Simulation summary

| compound | symmetry | system | theory | remark | result |
|---|---|---|---|---|---|
| Sr2ZrO4 | Pbam | Nb substitutional on Zr (Nb_Zr) | DD-RSH-CAM | - | transition level below conduction band (0/-1) 0.85 eV |
| SrHfSi3O9 | P-6c2 | Hf on Si's site | r2SCAN with HSE06 band edges | - | transition level below conduction band (0/-1) 0.39 eV |
| Sr2Zr3O8 | C2/m | Nb substitutional on Zr (Nb_Zr), Wyckoff site 4h, x = 0, y = 0.26, z = 0.5 | r2SCAN with HSE06 band edges | further charges may be stable | transition level below conduction band (+1/0) 1.14 eV; transition level below conduction band (0/-1) 0.63 eV |
| Ca2Ti3O8 | C2/m | Nb substitutional on Ti (Nb_Ti), Wyckoff site 4h, x = 0, y = 0.27, z = 0.5 | DD-RSH-CAM | further charges may be stable | transition level below conduction band (+1/0) 1.10 eV |
| α-PbO2-type MgF2 | - | Zn substitutional on Mg (Zn_Mg) | r2SCAN with HSE06 band edges | further charges may be stable | transition level below conduction band (0/-2) 0.21 eV |
| Mg2ZnN2 | I4/mmm | Zn on N's site | r2SCAN with HSE06 band edges | further charges may be stable | transition level below conduction band (+2/+1) 0.27 eV; transition level above valence band (+1/0) 1.29 eV |
| Ba3HfF10 | Cmcm | F vacancy (V_F), on the 8f position with (x, y, z) = (0, 0.4, 0.04) | r2SCAN with HSE06 band edges | - | transition level below conduction band (0/-1) 0.56 eV |
| zinc-blende GeSi | F-43m | B on Ge's site | DFT-HSE06 | - | transition level below conduction band (0/-1) 1.07 eV |
| orthorhombic black P | - | substitutional S (S_P) | DFT-HSE06 | - | transition level below conduction band (+1/0) 0.49 eV; transition level below conduction band (0/-1) 0.14 eV |
| BaZrO3 | R-3c | Zr interstitial (Zr_i) | r2SCAN with HSE06 band edges | - | transition level below conduction band (0/-1) 0.38 eV; transition level below conduction band (-1/-2) 0.23 eV |
| ordered W0.5Mo0.5S2 | Amm2 | Ni substitutional on W (Ni_W) | DFT-HSE06 | - | transition level below conduction band (-1/-2) 0.48 eV |
| Na3SbO3 | I-43m | Ce substitutional on Na (Ce_Na) | r2SCAN with HSE06 band edges | - | transition level below conduction band (-1/-2) 0.13 eV |